Calculated properties

compound	symmetry	case	functional	density of states within about 0.2 eV of the Fermi level [states/eV per atom]
AuGa	-	(001)-oriented film, about 10 Å thick	revPBE	0.475
TaZrCu	I4mm	(100) surface, 5.8 Å film	DFT-PBE	1.107